First-principles data

Task: estimate the r2SCAN+rVV10 result for the reaction MoCl5 → MoCl5* (between the inhibitors) at a full inhibitor layer of butylamine (bound by BuNH2 → C4H10N* + ½ H2; 5.9 per nm²), less one molecule per cell, on bare (110) face of molybdenum (simulation cell cross-section 1.54 nm²) (remark: not checked against measurements).
Answer: reaction energy to the adsorbed products, relative to the separated reactants -5.34 eV